| Formula | Case | Theory | Remark | Result |
|---|---|---|---|---|
| amorphous InGaZnO_x (In/Ga/Zn molar ratio 4/2/3) | Zn atom (bonded to 4 O at 1.89 to 2.10 Å), non-defective cell, melt-quench realization 3 | LAK on r2SCAN geometries | such values missed their lab check; a learned potential made the glass | quadrupole coupling C_Q of ⁶⁷Zn -25.7 MHz |
| isolated Nb adatom on free-standing graphene containing a Stone-Wales defect | - | RPBE on r2SCAN+rVV10 geometries | not checked against measurements | barrier to pass through the sheet from where it lands 3.51 eV |